Computed values

bilayer of MoSiGeN4 (N-Si-N-Mo-N-Ge-N from the bottom) on WSi2N4 midway between AbBcBbA BaAcAaB and AbBcBbA CbBaBbC stacking, site letters run upward, cations lowercase and anions uppercase, layers constrained to equal in-plane lattice constants
functional: LDA
remark: not checked against measurements
E − E(AbBcBbA BaAcAaB): 36.16 meV per unit cell
interlayer spacing d (between the facing atomic planes): 3.111 Å
potential step (top vacuum minus bottom vacuum): -563.6 mV

a bilayer of WSiGeN4 (N-Ge-N-W-N-Si-N from the bottom) on WSi2N4 midway between AbBcBbA BaAcAaB and AbBcBbA CbBaBbC stacking, sites lettered from the bottom, anions in capitals, strained to a common lattice
functional: HSE06-D3(BJ) on r2SCAN+rVV10 geometries
remark: not checked against measurements; sensitive to the layer spacing, which this method didn't relax
E − E(AbBcBbA BaAcAaB): 48.15 meV per unit cell